monoclinic GaNbSi2 in P21, (001)-oriented surface, film thickness 15.0 Å by PBEsol => electronic DOS in a window of about ±0.2 eV centered on the Fermi energy 0.382 states/eV per atom
rhombohedral Hg2PI in R3m by PBE+D3(BJ) (remark: doubtful) => electronic DOS in a window of about ±0.2 eV centered on the Fermi energy 0.058 states/eV per atom
tetragonal HfZr2N3 in I4/mmm by r2SCAN => electronic DOS in a window of about ±0.2 eV centered on the Fermi energy 0.304 states/eV per atom
tetragonal NbWC2 in P4/mmm by optB86b-vdW => electronic DOS in a window of about ±0.2 eV centered on the Fermi energy 0.404 states/eV per atom, ⟨vF⟩ 8.024 10⁵ m/s
orthorhombic Fe2GeSi in Pmn21 by PBEsol => electronic DOS in a window of about ±0.2 eV centered on the Fermi energy 0.813 states/eV per atom, spin polarisation in the vicinity of the Fermi level -52.13 %, maximum site-projected spin moment 1.395 μ_B
tetragonal HfZrN2 in P4/mmm, (110)-oriented surface, film thickness 11.3 Å by rVV10 => electronic DOS in a window of about ±0.2 eV centered on the Fermi energy 0.356 states/eV per atom
cubic MgNi2Ga in Fm-3m, (110)-oriented surface, film thickness 8.3 Å by LDA => electronic DOS in a window of about ±0.2 eV centered on the Fermi energy 0.490 states/eV per atom
L12 Fe3Pt in Pm-3m, (111)-oriented surface, film thickness 8.5 Å by PBE => electronic DOS in a window of about ±0.2 eV centered on the Fermi energy 1.132 states/eV per atom, spin polarisation in the vicinity of the Fermi level -74.77 %, maximum site-projected spin moment 2.893 μ_B
rhombohedral Zr2CN in R-3m, (11-20)-oriented surface, film thickness 9.8 Å by PBEsol => electronic DOS in a window of about ±0.2 eV centered on the Fermi energy 0.397 states/eV per atom
hexagonal Zr4AlPb in P-6m2, (11-20)-oriented surface, film thickness 5.0 Å by PBEsol => electronic DOS in a window of about ±0.2 eV centered on the Fermi energy 1.387 states/eV per atom
L12 Ni3In, (111)-oriented surface, film thickness 6.5 Å by PBE => electronic DOS in a window of about ±0.2 eV centered on the Fermi energy 1.198 states/eV per atom, spin polarisation in the vicinity of the Fermi level -57.13 %, maximum site-projected spin moment 0.403 μ_B
dhcp Al in P63/mmc by PBEsol => electronic DOS in a window of about ±0.2 eV centered on the Fermi energy 0.411 states/eV per atom, ⟨vF⟩ 13.02 10⁵ m/s